First-principles data

1. LaCuAlSi2 [I-4m2], (100) surface, 8.1 Å film: PBEsol specific surface energy 1.22 J m⁻²
2. Cu4Sb4Se3STe4 [Pm]: r2SCAN+D3(BJ) (remark: doubtful: it includes the strain energy of another functional's geometry) enthalpy of mixing ΔH_mix from the R-3m end members CuSbSeTe and CuSbSTe 0.277 meV atom⁻¹
3. ordered AlP0.4Sb0.6 [I-4m2, no. 119]: HSE06 calculated E_gap 1.31 eV
4. TiNiAl5 [P4/mmm], Pt substituting for Ni, 1 in 4: HSE06 electronic DOS in a window of about ±0.4 eV centered on the Fermi energy 0.353 states/eV per atom
5. SrMg5Pd2 [Immm, no. 71], (010) facet, slab thickness = 8.2 Å: PBEsol work function φ 3.33 eV
6. Mg2TiIr5B2 [P4/mbm, no. 127]: MS-B86bl (remark: doubtful) electronic DOS in a window of about ±0.4 eV centered on the Fermi energy 0.230 states/eV per atom
7. Sr4Au3Bi [I4/mmm, no. 139]: PBEsol electronic DOS in a window of about ±0.4 eV centered on the Fermi energy 0.504 states/eV per atom
8. Pd7Ge [Fm-3m, no. 225], Ge-site Ga, 1 out of 4: SCAN+rVV10 (remark: doubtful: it includes the strain energy of another functional's geometry) substitution energy -0.29 eV
9. Ta2NbGe2 [P4/mbm, no. 127], (100) facet, slab thickness = 6.8 Å: PBEsol electronic DOS in a window of about ±0.2 eV centered on the Fermi energy 0.931 states/eV per atom
10. MgAg8In2 [C2/m, no. 12], (100) facet, slab thickness = 7.2 Å: r2SCAN work function φ 4.21 eV
11. MoMnF5 [C2/c, no. 15], neutral vacant F site (site 2 of 3), 28-atom host supercell: PBEsol net spin magnetic moment per cell 7.002 μ_B, maximum atom-resolved spin moment 4.500 μ_B
12. Heusler ErPd2Sn, (110) facet, slab thickness = 9.4 Å: PBEsol magnetic moment per atom 0.63 μB per atom